monoclinic ordered Ga0.875Al0.125P in Cm, neutral P vacancy (site 4 of 8), vs. pure elements, 32 atoms/cell | r²SCAN+D3(BJ) | formation energy: 2.8 eV
stannite Cu2HgSiTe4 in I-42m, Cl substituting for Te, 1 in 16 | hybrid DFT (HSE06) (remark: doubtful: it includes the strain energy of another functional's geometry) | substitution energy: 0.5 eV